First-principles data

Calculations on gaseous WH2F4⁺ (doublet, rearranged, cation of: tetrafluorodihydridotungsten) with ωB97X-D3(BJ) yield a Hirshfeld spin population ρ_spin of each H of 0.01, a lowest Hirshfeld spin population among the fluorine atoms of 0.03 and a maximum Hirshfeld spin population on a single F atom of 0.09.